{"formula": "aqueous-phase complexation reaction Ti(OH)₄(H₂O)₂ + C₁₀H₁₆N₂O₈ ⇌ Ti(C₁₀H₁₂N₂O₈)(H₂O) + 5 H₂O", "case": "ligand, in any protonation state: ethylenediaminetetraacetate", "xc": "PBE0-D3(BJ)/SMD//B3LYP-D4 with 12 explicit outer waters", "remark": "not checked against measurements, and ωB97M-V/SMD's mean absolute error on binding constants is 1.8 log units", "log K value for the reaction at 25 °C": 22.6}
{"formula": "aqueous speciation reaction [CrO₂(O₂)(H₂O)] + H₂O₂ = [CrO(O₂)₂(H₂O)] + H₂O", "case": "ligand, in any protonation state: peroxide", "xc": "ωB97M-V/SMD//B3LYP-D4 with no outer waters", "remark": "not checked against measurements, and ωB97M-V/SMD's mean absolute error on binding constants is 8.1 log units", "log K value for the reaction at 25 °C": 5.4, "ΔrG° at 25 °C [kJ mol⁻¹]": -31.1}
{"formula": "the aqueous equilibrium [TaO(OH)3(H2O)2] + HSO3⁻ + H⁺ ⇌ [Ta(SO3)(OH)3(H2O)] + 2 H2O", "case": "ligand, in any protonation state: sulfite", "xc": "r²SCAN-D4/SMD//B3LYP-D4 with 12 explicit outer waters", "remark": "not checked against measurements, and ωB97M-V/SMD's mean absolute error on binding constants is 1.8 log units", "log K value for the reaction at 25 °C": 4.8}
{"formula": "aqueous speciation reaction [Zr(C₃H₂O₄)(OH)₂(H₂O)₃] + C₃H₄O₄ = [Zr(C₃H₂O₄)₂(H₂O)₄] + H₂O", "case": "ligand, in any protonation state: malonate", "xc": "ωB97M-V/C-PCM//B3LYP-D4 with no outer waters", "remark": "not checked against measurements, and ωB97M-V/SMD's mean absolute error on binding constants is 8.1 log units", "log K value for the reaction at 25 °C": 3.5}
{"formula": "aqueous speciation reaction [Hf(OH)₄(H₂O)₂] + CH₄N₂O = [Hf(CH₄N₂O)(OH)₄(H₂O)] + H₂O", "case": "ligand, in any protonation state: urea", "xc": "LC-ωPBE-D3(BJ)/SMD//B3LYP-D4 with no outer waters", "remark": "not checked against measurements, and ωB97M-V/SMD's mean absolute error on binding constants is 8.1 log units", "log K value for the reaction at 25 °C": 1.9}
{"formula": "the aqueous equilibrium [Ge(OH)5]⁻ + C4H6O6 ⇌ [Ge(C4H4O6)(OH)3(H2O)]⁻ + H2O", "case": "ligand, in any protonation state: L-tartrate", "xc": "ωB97M-V/SMD//B3LYP-D4 with no outer waters", "remark": "not checked against measurements, and ωB97M-V/SMD's mean absolute error on binding constants is 8.1 log units", "log K value for the reaction at 25 °C": 9.3, "ΔrG° at 25 °C [kJ mol⁻¹]": -53.4}
{"formula": "ligand exchange [TaO(OH)₃(H₂O)₂] + Cl⁻ + H⁺ ⇌ [TaCl(OH)₄(H₂O)] + H₂O in water", "xc": "LC-ωPBE-D3(BJ)/SMD//B3LYP-D4 with no outer waters and a literature proton hydration energy", "remark": "not checked against measurements, and ωB97M-V/SMD's mean absolute error on binding constants is 8.1 log units", "log K value for the reaction at 25 °C": 11.0}
{"formula": "aqueous equilibrium [NbO(OH)4(H2O)]⁻ + C2H2O4 ⇌ [NbO(C2O4)(OH)2(H2O)]⁻ + 2 H2O", "case": "ligand, in any protonation state: oxalate", "xc": "r²SCAN-D4/SMD//B3LYP-D4 with 12 explicit outer waters", "remark": "not checked against measurements, and ωB97M-V/SMD's mean absolute error on binding constants is 1.8 log units", "log K value for the reaction at 25 °C": 12.7}
{"formula": "1:1 reaction of aqueous [MoO₃(C₂H₃O₂)(OH)]²⁻ with dissolved C₂H₄O₂ yielding [MoO₃(C₂H₃O₂)₂(H₂O)]²⁻", "case": "ligand, in any protonation state: acetate", "xc": "PBE0-D3(BJ)/SMD//B3LYP-D4 with no outer waters", "remark": "not checked against measurements, and ωB97M-V/SMD's mean absolute error on binding constants is 8.1 log units", "log K value for the reaction at 25 °C": 1.0}
{"formula": "the aqueous equilibrium [Pt(OH)4(H2O)2] + Cl⁻ + H⁺ ⇌ [PtCl(OH)3(H2O)2] + H2O", "xc": "r²SCAN-D4/SMD//B3LYP-D4 with 12 explicit outer waters", "remark": "not checked against measurements, and ωB97M-V/SMD's mean absolute error on binding constants is 1.8 log units", "log K value for the reaction at 25 °C": 5.1}
{"formula": "solution-phase equilibrium C₂H₈O₇P₂ + [Zr(OH)₂(H₂O)₆]²⁺ ⇌ [Zr(C₂H₆O₇P₂)(H₂O)₆]²⁺ + 2 H₂O (solvent: water)", "case": "ligand, in any protonation state: 1-hydroxyethane-1,1-diphosphonate", "xc": "PBE0-D3(BJ)/SMD//B3LYP-D4 with no outer waters", "remark": "not checked against measurements, and ωB97M-V/SMD's mean absolute error on binding constants is 8.1 log units", "log K value for the reaction at 25 °C": 16.7}
{"formula": "aqueous-phase conversion of [B(OH)₄]⁻ to [B(HO₂)(OH)₃]⁻ by H₂O₂ with release of H₂O", "case": "ligand, in any protonation state: peroxide", "xc": "ωB97M-V/SMD//B3LYP-D4 with 12 explicit outer waters plus a DLPNO-CCSD(T) correction found without them", "remark": "not checked against measurements, and ωB97M-V/SMD's mean absolute error on binding constants is 1.8 log units", "log K value for the reaction at 25 °C": 0.8}
{"formula": "solution-phase reaction H₂O₂ + [Sn(OH)₆]²⁻ → H₂O + [Sn(HO₂)(OH)₅]²⁻ (solvent: water)", "case": "ligand, in any protonation state: peroxide", "xc": "r²SCAN-D4/SMD//B3LYP-D4 with no outer waters", "remark": "not checked against measurements, and ωB97M-V/SMD's mean absolute error on binding constants is 8.1 log units", "log K value for the reaction at 25 °C": 3.3}
{"formula": "the aqueous equilibrium [MoO(O2)2(OH)(H2O)]⁻ + H2O2 ⇌ [MoO(HO2)(O2)2(H2O)]⁻ + H2O", "case": "ligand, in any protonation state: peroxide", "xc": "r²SCAN-D4/SMD//B3LYP-D4 with 12 explicit outer waters", "remark": "not checked against measurements, and ωB97M-V/SMD's mean absolute error on binding constants is 1.8 log units", "log K value for the reaction at 25 °C": 2.7}
{"formula": "solution-phase reaction H₃PO₄ + [WO₂(HPO₄)(OH)₂(H₂O)]²⁻ → H₂O + [WO₂(HPO₄)(H₂PO₄)(OH)(H₂O)]²⁻ (solvent: water)", "case": "ligand, in any protonation state: phosphate", "xc": "ωB97M-V/SMD//B3LYP-D4 with 12 explicit outer waters", "remark": "not checked against measurements, and ωB97M-V/SMD's mean absolute error on binding constants is 1.8 log units", "log K value for the reaction at 25 °C": 3.0, "ΔrG° at 25 °C [kJ mol⁻¹]": -17.3}
{"formula": "the aqueous equilibrium [As(OH)3] + C2H4O2 ⇌ [As(C2H3O2)(OH)2] + H2O", "case": "ligand, in any protonation state: acetate", "xc": "ωB97M-V/SMD//B3LYP-D4 with 12 explicit outer waters", "remark": "not checked against measurements, and ωB97M-V/SMD's mean absolute error on binding constants is 1.8 log units; a structure keeps a stray imaginary mode", "log K value for the reaction at 25 °C": -0.6, "ΔrG° at 25 °C [kJ mol⁻¹]": 3.4}
{"formula": "the aqueous equilibrium [TaO(OH)3(H2O)2] + C4H6O6 ⇌ [Ta(C4H4O6)(OH)3(H2O)] + 2 H2O", "case": "ligand, in any protonation state: L-tartrate", "xc": "LC-ωPBE-D3(BJ)/SMD//B3LYP-D4 with no outer waters", "remark": "not checked against measurements, and ωB97M-V/SMD's mean absolute error on binding constants is 8.1 log units", "log K value for the reaction at 25 °C": 13.6}
{"formula": "the aqueous equilibrium [Ta(SO4)(OH)3(H2O)2] + HSO4⁻ + H⁺ ⇌ [Ta(SO4)2(OH)(H2O)3] + H2O", "case": "ligand, in any protonation state: sulfate", "xc": "ωB97M-V/SMD//B3LYP-D4 with 12 explicit outer waters", "remark": "not checked against measurements, and ωB97M-V/SMD's mean absolute error on binding constants is 1.8 log units", "log K value for the reaction at 25 °C": -3.1, "ΔrG° at 25 °C [kJ mol⁻¹]": 17.5}
{"formula": "the aqueous equilibrium [B(OH)3] + C2H2O4 ⇌ [B(C2O4)(OH)(H2O)] + H2O", "case": "ligand, in any protonation state: oxalate", "xc": "LC-ωPBE-D3(BJ)/SMD//B3LYP-D4 with no outer waters", "remark": "not checked against measurements, and ωB97M-V/SMD's mean absolute error on binding constants is 8.1 log units", "log K value for the reaction at 25 °C": -3.9}
{"formula": "ligand exchange [HfCl(OH)₃(H₂O)₂] + Cl⁻ + H⁺ ⇌ [HfCl₂(OH)₂(H₂O)₂] + H₂O in water", "xc": "r²SCAN-D4/SMD//B3LYP-D4 with no outer waters and a literature proton hydration energy", "remark": "not checked against measurements, and ωB97M-V/SMD's mean absolute error on binding constants is 8.1 log units", "log K value for the reaction at 25 °C": 8.1}
{"formula": "reaction [Hf(HO₂)(O₂)(OH)₃(H₂O)]²⁻ + H₂O₂ ⇌ [Hf(HO₂)₂(O₂)(OH)₂]²⁻ + 2 H₂O in aqueous solution", "case": "ligand, in any protonation state: peroxide", "xc": "r²SCAN-D4/SMD//B3LYP-D4 with 12 explicit outer waters", "remark": "not checked against measurements, and ωB97M-V/SMD's mean absolute error on binding constants is 1.8 log units", "log K value for the reaction at 25 °C": 3.3}
{"formula": "aqueous speciation reaction [MoOF₄(H₂O)] + HF = [MoOF₄(HF)] + H₂O", "xc": "r²SCAN-D4/SMD//B3LYP-D4 with no outer waters", "remark": "not checked against measurements, and ωB97M-V/SMD's mean absolute error on binding constants is 8.1 log units", "log K value for the reaction at 25 °C": -6.3}
{"formula": "aqueous speciation reaction [Ti(OH)₄(H₂O)₂] + H₃PO₄ = [TiO(HPO₄)(H₂O)₄] + H₂O", "case": "ligand, in any protonation state: phosphate", "xc": "ωB97M-V/SMD//B3LYP-D4 with 12 explicit outer waters", "remark": "not checked against measurements, and ωB97M-V/SMD's mean absolute error on binding constants is 1.8 log units", "log K value for the reaction at 25 °C": 7.6, "ΔrG° at 25 °C [kJ mol⁻¹]": -43.2}
{"formula": "Cl⁻ substitution at [HfCl(OH)₅]²⁻ in water (consuming H⁺ and giving [HfCl₂(OH)₄]²⁻ + H₂O)", "xc": "ωB97M-V/SMD//B3LYP-D4 with no outer waters and a literature proton hydration energy", "remark": "not checked against measurements, and ωB97M-V/SMD's mean absolute error on binding constants is 8.1 log units", "log K value for the reaction at 25 °C": 11.6, "ΔrG° at 25 °C [kJ mol⁻¹]": -66.4}